First-principles data

When the cleavage of the Ge–O bond by aqueous H₂PO₄⁻ in the Ge(OH)₃-OGe(OH)₃ cluster model of GeO₂ (3 further explicit waters, etchant at 1 mol/L, associative path) is calculated with ωB97M-V/SMD//B3LYP-D4 (remark: this method missed its lab check; the change with temperature is unreliable), the Δ‡G at 80 °C (greatest increase from the reactants or any preceding local minimum) is 37.4 kJ/mol, the log10 of the Eyring rate constant per bond (s⁻¹) at 80 °C and 1 M etchant is 7.3, the Δ‡G at 160 °C (greatest increase from the reactants or any preceding local minimum) is 56.4 kJ/mol and the log10 of the Eyring rate constant per bond (s⁻¹) at 160 °C and 1 M etchant is 6.2.
We ran HSE06 on r2SCAN geometries on an O atom (neighbours Zn at 2.04 Å (which has 4 O), Zn at 2.05 Å (4 O), In at 2.11 Å (5 O), In at 2.16 Å (5 O); 2.51 Å from the defect) at an O vacancy holding two H (charge 0; as two H on metals; the missing O was bonded to 3 In and 1 Zn; nearest metals In at 2.0 Å, In at 2.5 Å, Zn at 2.5 Å, In at 2.7 Å and In at 2.8 Å) in amorphous phase of In-Ga-Zn-O with 5:1:3 cation stoichiometry (remark: such values missed their lab check; a learned potential made the glass; includes a lasting rearrangement of the glass) and found that its ¹⁷O C_Q is 1.94 MHz and its asymmetry ηQ of the quadrupole coupling tensor is 0.47.
We ran DD-PBE0 on HSE06 geometries on a B-on-Ga substitution (B_Ga) in wurtzite gallium nitride (P6₃mc, no. 186) (charge +1, spin 1/2, about C3v symmetry, nucleus: B with 3 N at 1.53 Å, part of the defect, 2.75 Å from the atom with the most spin) and found that its isotropic ¹¹B hyperfine coupling constant is -0.09 MHz, its axial part b of the boron-11 hyperfine tensor (where A∥ = a + 2b) is 0.60 MHz, its CQ(¹¹B) is 3.63 MHz and its atomic spin population (Voronoi partitioning) is -0.001 electrons.
When lanthanum-substituted HfO₂ in the polar oIII phase (Pca2_1, 12.5 cat.% dopant aggregated on neighboring cation sites, compensated by V_O on 3.12% of the O sublattice) (stress-free, Hf28La4O62 cell, single domain, axis 1 the long one and 3 along the polarization as counted from fluorite) is calculated with r2SCAN+rVV10 (remark: not checked against measurements; the polar phase is strongly distorted; functionals disagree widely), the film piezoelectric modulus d33,f under substrate clamping, along c is -2.67 pm/V.